First-principles data

compound & space group & theory & result \\
\hline
AlCr$_{3}$VSe$_{8}$ & R3m, rhombohedral & r2SCAN & unsigned quadrupole coupling constant (QCC) of Cr 3.44 MHz; highest NQR transition frequency for Cr 1.96 MHz; V$_{zz}$ at the V nucleus 2.55 ×10²¹ V/m²; quadrupole asymmetry parameter for vanadium 0.00; unsigned quadrupole coupling constant (QCC) of V 3.21 MHz; highest NQR transition frequency for V 0.687 MHz \\
Cs$_{2}$Hf(BO$_{3}$)$_{2}$ & R$\bar{3}$m, rhombohedral & r2SCAN+rVV10 & unsigned quadrupole coupling constant (QCC) of Hf 967 MHz; highest NQR transition frequency for Hf 207 MHz; V$_{zz}$ at the B nucleus 2.65 ×10²¹ V/m²; quadrupole asymmetry parameter for boron 0.00; unsigned quadrupole coupling constant (QCC) of B 2.60 MHz; highest NQR transition frequency for B 1.30 MHz \\
BaSr2Pd9 & R-3m & r2SCAN & unsigned quadrupole coupling constant (QCC) of Sr 10.2 MHz; highest NQR transition frequency for Sr 1.70 MHz \\
LaPd4Cu & P-6m2 & r2SCAN & unsigned quadrupole coupling constant (QCC) of Cu 28.3 MHz; highest NQR transition frequency for Cu 14.2 MHz \\
MgTi$_{4}$InC$_{2}$ & P$\bar{6}$m2, hexagonal & r2SCAN & unsigned quadrupole coupling constant (QCC) of In 447 MHz; highest NQR transition frequency for In 74.4 MHz; V$_{zz}$ at the C nucleus 0.23 ×10²¹ V/m²; quadrupole asymmetry parameter for carbon 0.00 \\
CaTiIr$_{2}$Si & I$\bar{4}$m2, tetragonal & r2SCAN & unsigned quadrupole coupling constant (QCC) of Ti 6.55 MHz; highest NQR transition frequency for Ti 1.40 MHz; V$_{zz}$ at the Si nucleus 0.83 ×10²¹ V/m²; quadrupole asymmetry parameter for silicon 0.00 \\
C$_{28}$H$_{29}$ClCuN$_{3}$O$_{4}$ & P1, triclinic & r2SCAN+rVV10 & unsigned quadrupole coupling constant (QCC) of Cl 0.476 MHz; highest NQR transition frequency for Cl 0.267 MHz \\
Ag$_{3}$ZnGa$_{2}$ & Pmmn, orthorhombic & r2SCAN & unsigned quadrupole coupling constant (QCC) of Ga 17.5 MHz; highest NQR transition frequency for Ga 8.93 MHz \\